Q: What does r2SCAN give for RuCo₂NiSi₈ (#160)?
A: The electronic DOS in a window of about ±0.4 eV centered on the Fermi energy is 0.291 states/eV per atom.

Q: What does PBEsol give for AlTa2C3 (Cmcm) (on the lattice of HfTa2C3)?
A: The electronic DOS in a window of about ±0.4 eV centered on the Fermi energy is 0.210 states/eV per atom.

Task: estimate the optB88-vdW result for Nb2Ti6Si7Ge (Pmmm) (at 2 GPa).
Answer: electronic DOS in a window of about ±0.4 eV centered on the Fermi energy 0.608 states/eV per atom

Q: What does SCAN give for Pd₂Ge (#62)?
A: The electronic DOS in a window of about ±0.4 eV centered on the Fermi energy is 0.223 states/eV per atom.

Task: estimate the PBEsol result for CrHf4NbN6 (P-3m1).
Answer: electronic DOS in a window of about ±0.4 eV centered on the Fermi energy 0.324 states/eV per atom, DOS spin polarization near EF -8.04 % and largest local spin magnetic moment μ_spin 1.836 μ_B

Q: What does rev-vdW-DF2 give for WV₂ReS₈ (#25) (keeping the WMo₂ReS₈ lattice)?
A: The electronic DOS in a window of about ±0.4 eV centered on the Fermi energy is 0.299 states/eV per atom.

Q: What does PBE give for Cu₆FeGeS₈ (#216)?
A: The electronic DOS in a window of about ±0.4 eV centered on the Fermi energy is 0.511 states/eV per atom, the DOS spin polarization near EF is 8.40 % and the largest local spin magnetic moment μ_spin is 2.596 μ_B.

Task: estimate the PBEsol result for Ti8CN3 (C222).
Answer: electronic DOS in a window of about ±0.4 eV centered on the Fermi energy 0.508 states/eV per atom

Task: estimate the r2SCAN+D3(BJ) result for W₂Re₂SSe₇ (#6) ([100] axis strained uniaxially by +2.4%).
Answer: electronic DOS in a window of about ±0.4 eV centered on the Fermi energy 0.363 states/eV per atom, strain energy per atom 4.713 meV atom⁻¹ and uniaxial stress (+ tensile, − compressive) 3.218 GPa

Task: estimate the PBE result for Co₂SiO₄ (cobalt orthosilicate) (#227) ((001)-plane biaxial strain: +0.5%).
Answer: electronic DOS in a window of about ±0.4 eV centered on the Fermi energy 0.599 states/eV per atom, DOS spin polarization near EF -98.04 %, largest local spin magnetic moment μ_spin 2.594 μ_B, strain energy per atom 0.408 meV atom⁻¹ and mean in-plane stress (negative in compression) 1.523 GPa
Experiment gives unstrained Co2SiO4 (Pnma) an ordered moment of 3.87 μB (single crystal, for Co, 2.5 K, Co1 (4a) site, neutron diffraction).

Q: What does vdW-DF-C09 give for NiO (nickel oxide) (#129)?
A: The electronic DOS in a window of about ±0.4 eV centered on the Fermi energy is 0.839 states/eV per atom.

Task: estimate the LDA result for ordered Hf₀.₅Ti₀.₅Si₂ (#12).
Answer: electronic DOS in a window of about ±0.4 eV centered on the Fermi energy 0.264 states/eV per atom

Q: What does LAK give for RuCoNiGe₆ (#15)?
A: The electronic DOS in a window of about ±0.4 eV centered on the Fermi energy is 0.407 states/eV per atom.

Task: estimate the r2SCAN+D3(BJ) result for Ru₁₁Rh (#38) ((010)-plane biaxial strain: +2.4%).
Answer: electronic DOS in a window of about ±0.4 eV centered on the Fermi energy 0.849 states/eV per atom, strain energy per atom 32.95 meV atom⁻¹ and mean in-plane stress (negative in compression) 15.71 GPa

Q: What does r2SCAN+D3(BJ) give for W₂V₂S₅Te₃ (#8) ((100)-plane biaxial strain: +1.2%)?
A: The electronic DOS in a window of about ±0.4 eV centered on the Fermi energy is 0.404 states/eV per atom, the strain energy per atom is 3.329 meV atom⁻¹ and the mean in-plane stress (negative in compression) is 2.314 GPa.

Q: What does PBEsol give for ScBa₂Au₃O₇ (#47) (under 8 GPa)?
A: The electronic DOS in a window of about ±0.4 eV centered on the Fermi energy is 0.134 states/eV per atom.

Task: estimate the r2SCAN+D3(BJ) result for W3MoSe3Te5 (Pm) (-0.8% uniaxial strain along [010]).
Answer: electronic DOS in a window of about ±0.4 eV centered on the Fermi energy 0.224 states/eV per atom

Q: What does r2SCAN+rVV10 give for TiMo₃S₈ (#187) ((0001)-plane biaxial strain: -3%) (remark: doubtful: the average over energy may be far from the value at the Fermi level itself, and can even change the other way)?
A: The electronic DOS in a window of about ±0.4 eV centered on the Fermi energy is 0.115 states/eV per atom.

Task: estimate the PBE result for Pt₂Hg₂O₇ (#227) ([001] axis strained uniaxially by +1%) (remark: doubtful).
Answer: electronic DOS in a window of about ±0.4 eV centered on the Fermi energy 0.503 states/eV per atom

Task: estimate the RPBE result for W2GeSi3 (C2/m) (+1% uniaxial strain along [100]).
Answer: electronic DOS in a window of about ±0.4 eV centered on the Fermi energy 0.167 states/eV per atom

Task: estimate the PBE result for W₃HfSe₆Te₂ (#25).
Answer: electronic DOS in a window of about ±0.4 eV centered on the Fermi energy 0.301 states/eV per atom

Q: What does LDA give for ordered Ta₀.₅Nb₀.₅C (#40)?
A: The electronic DOS in a window of about ±0.4 eV centered on the Fermi energy is 0.759 states/eV per atom.

Q: What does PBEsol give for RuCoIrNiSi₈ (#25)?
A: The electronic DOS in a window of about ±0.4 eV centered on the Fermi energy is 0.357 states/eV per atom.

Task: estimate the MS2 result for InSb (indium antimonide) (#63).
Answer: electronic DOS in a window of about ±0.4 eV centered on the Fermi energy 0.411 states/eV per atom